In3SeF7 [P3m1], sheet, 1 layer by HSE06+D3 → calculated E_g 4.33 eV